{"compound": "Mn5Si16V3", "space_group": "C2/m", "system": "(132) slab", "method": "DFT (r2SCAN)", "work function φ [eV]": 4.39}
{"compound": "Ge6Hf2Nb4Sb5Te", "space_group": "P4/nmm", "method": "DFT (r2SCAN)", "elongation of the Wulff polyhedron": 1, "particle flatness (Wulff model)": 19.34, "fractional area of the dominant set of symmetry-equivalent faces on the Wulff polyhedron [%]": 91, "sphericity of the Wulff shape": 0.31}
{"compound": "Ta2CTe2", "space_group": "P-3c1", "method": "rev-vdW-DF2", "computed Eg [eV]": 0.00}
{"compound": "cubic cesium trichlorostannate", "space_group": "Pm-3m", "method": "DFT (r2SCAN)", "net spin moment [μB per atom]": 0.00}
{"compound": "Al2Fe2Os", "space_group": "I4/mmm", "method": "DFT (r2SCAN)", "ρ [g/cc]": 9.08, "cohesive energy (E_coh) [eV atom⁻¹]": 5.25, "density of states at the Fermi level [per eV per atom]": 0.44}
{"compound": "Mo2NiO7", "space_group": "P-1", "method": "an estimate of the branch point (r2SCAN+U+rVV10)", "remark": "by a rule for s and p bands", "branch-point energy relative to the valence band maximum [eV]": 1.12}
{"compound": "FInSb2Sr2", "space_group": "P4_2/mcm", "system": "(201) slab", "method": "r2SCAN+rVV10", "surface energy γ [J m⁻²]": 0.58}
{"compound": "Al2BeP4Si", "space_group": "Pc", "method": "hybrid DFT (HSE06)", "heat of formation [eV atom⁻¹]": -0.57}
{"compound": "La2LuS10Zr4", "space_group": "C2/m", "method": "DFT (r2SCAN)", "ρ [g/cc]": 5.18, "energy above the lowest-energy combination of other phases [meV per atom]": 26, "cohesive energy (E_coh) [eV atom⁻¹]": 5.91, "density of states at the Fermi level [per eV per atom]": 0.19}
{"compound": "I4Lu4SSe", "space_group": "R-3m", "method": "r2SCAN+D4", "net spin moment [μB per atom]": 0.00}
{"compound": "CaMgS4Sn", "space_group": "P4_122", "system": "(110) slab", "method": "r2SCAN+rVV10", "surface energy γ [J m⁻²]": 0.58}
{"compound": "Ta7Hg2C6", "space_group": "P-3m1", "method": "DFT (r2SCAN)", "net spin moment [μB per atom]": 0.00}